Q: What does DFT-r2SCAN give for BaZrO3 (I4/mcm)?
A: The bulk modulus B is 161 GPa.

Q: What does DFT-r2SCAN give for Ni$_2$Co$_5$ (C2/m)?
A: The ρ is 9.17 g/cm³, the decomposition energy ΔE$_d$ (compound minus competing phases) is 24 meV atom⁻¹, the energy of cohesion is 4.70 eV per atom and the density of states at the Fermi level is 0.79 per eV per atom.

Q: What does PBEsol+DMFT at 600 K with a fixed double counting give for PtNiCo$_6$ (Fm-3m) (double counting: fixed, bands: pbesol, kelvin: 600)?
A: The minimum of the magnetic-ion character at the VBM and at the CBM (DMFT, 0 if gapless or if the gap is set by a wide band) is 0.00 %.

Q: What does DFT-r2SCAN give for Fe3AlC (R-3m)?
A: The shear modulus G is 83 GPa and the modulus of elasticity is 213 GPa.

Task: estimate the DFT-r2SCAN result for Ir$_{13}$Mn$_3$ (R-3m).
Answer: V/N 14.1 Å³ per atom

Task: estimate the learned potential, on a structure that it relaxed and DFT didn't result for a Ti$_8$Ni$_2$CaNaN$_{12}$(100) slab (C2/m).
Answer: O adsorption energy from a machine-learned potential (geometry optimized with that potential, not DFT) 1.33 eV

Q: What does r²SCAN+rVV10 give for RhGa$_2$CuS$_5$ (Cm)?
A: The V/N is 19.0 Å³ per atom.

Q: What does DFT-r2SCAN give for 2H-CuYO$_2$?
A: The shear modulus G is 36 GPa and the modulus of elasticity is 100 GPa.

Task: estimate the DFT-r2SCAN result for Rh$_3$Pt$_2$O$_7$ (P3).
Answer: magnetic moment 0.00 μB/atom

Task: estimate the DFT-HSE06 result for TiGeMoO$_6$ (Pc).
Answer: ΔE$_f$ -2.24 eV per atom

Task: estimate the r²SCAN+U+rVV10 result for Hg2MnF6 (P-1).
Answer: ΔE$_f$ -2.03 eV per atom

Q: What does DFT-r2SCAN give for VTaB$_2$C (P3m1)?
A: The ΔE$_f$ is -0.65 eV per atom.

Q: What does DFT-r2SCAN give for Ba$_3$B$_2$Se$_6$ (R-3c)?
A: The ΔE$_f$ is -1.42 eV per atom.

Task: estimate the DFT-r2SCAN result for GaYSrTe$_4$ (C2/m).
Answer: calculated E$_{gap}$ 1.15 eV

Q: What does DFT-r2SCAN give for NiAl2ZrN4 (Pm)?
A: The maximum magnetic moment on an individual atom is 1.50 μ_B, the saturation magnetisation μ_0M_s is 0.00 T, the modulus of the electron spin polarization P(E$_F$) is 48 % and the energy change from FM to the most stable non-FM ordering is -131 meV per magnetic atom.

Task: estimate the DFT-r2SCAN result for GaPa$_2$C$_2$ (I4/mmm).
Answer: magnetic moment 0.00 μB/atom

Q: What does DFT-r2SCAN give for TiScSr$_3$O$_6$ (R-3c) (remark: the magnetic order is undecided)?
A: The maximum magnetic moment on an individual atom is 0.43 μ_B and the saturation magnetisation μ_0M_s is 0.00 T.

Task: estimate the derived from r²SCAN and from AFQMC on cohesion (with the RPA's size correction) result for Be$_2$SiON$_2$ (Cmc2$_1$).
Answer: cohesive energy per unit volume (AFQMC) 0.761 eV/Å³

Q: What does DFT-r2SCAN give for Ge$_2$ON$_2$ (Pnnm)?
A: The shear modulus G is 60 GPa and the modulus of elasticity is 127 GPa.

Task: estimate the r²SCAN+rVV10 result for a SrTe(321) slab (I-43m).
Answer: surface formation energy 0.48 J/m^2

Task: estimate the r²SCAN+U result for Mn$_3$ZnO$_4$ (P-43m).
Answer: ρ 4.74 g/cm³ and decomposition energy ΔE$_d$ (compound minus competing phases) 18 meV atom⁻¹

Q: What does r²SCAN+U give for CuNi2PtO5 (C2/m)?
A: The calculated E$_{gap}$ is 0.79 eV.

Task: estimate the DFT-PBEsol result for Mn$_3$Nb$_3$GeSiB (P-6).
Answer: ΔE$_f$ -0.54 eV per atom

Task: estimate the DFT-r2SCAN result for ZnSrTe$_2$ (P-42$_1$m).
Answer: ΔE$_f$ -1.25 eV per atom

Task: estimate the r²SCAN+rVV10 result for AlIn$_2$AsP$_2$ (Cmc2$_1$).
Answer: ρ 4.46 g/cm³, decomposition energy ΔE$_d$ (compound minus competing phases) 32 meV atom⁻¹ and energy of cohesion 3.65 eV per atom

Q: What does r²SCAN+DMFT at 600 K with a fixed double counting, paramagnetic give for tetragonal SmCo4B4 (P4_2/n) (remark: 4f levels left out; 4f moments left out)?
A: The DMFT-calculated electronic gap of the paramagnet is 0.0 eV, the DMFT quasiparticle mass enhancement m*/m$_b$ is 1.27, the Sommerfeld constant per formula unit calculated within DMFT is 11.2 mJ/(mol K²), the DMFT instantaneous local magnetic moment is 1.4 μ_B and the local magnetic moment at long times in dynamical mean-field theory is 0.10 μ_B.

Q: What does r²SCAN+U+rVV10 give for W$_2$TiO$_7$ (Imm2)?
A: The V/N is 12.8 Å³ per atom.

Task: estimate the DFT-r2SCAN result for Sc$_2$SrO$_4$ (Cmcm).
Answer: ΔE$_f$ -3.62 eV per atom

Q: What does r²SCAN+U give for a CrFe$_2$BiO$_6$(0001) slab (R3)?
A: The surface formation energy is 0.61 J/m^2.

Task: estimate the r²SCAN+rVV10 result for CdCuSi$_3$As$_5$ (Pca2$_1$).
Answer: V/N 21.6 Å³ per atom

Task: estimate the DFT-r2SCAN result for Si$_3$B$_4$ (C2/m).
Answer: ΔE$_f$ 0.02 eV per atom

Task: estimate the DFT-r2SCAN result for MgAl2TiO6 (P1).
Answer: magnetic moment 0.00 μB/atom